Computed values

| Compound | Symmetry | Theory | Calculated band gap [eV] |
|---|---|---|---|
| InBiS | C2/m | HSE06+D3 | 1.21 |